Calculated properties

Compound & Symmetry & Theory & Rigidity modulus [GPa] & Modulus of elasticity in tension [GPa] \\
\hline
BaBeGeO4 & P3, No. 143 & r2SCAN & 27 & 69.5 \\
vanadium oxide V2O5 & Pna2_1, No. 33 & r2SCAN & 31.7 & 71.9 \\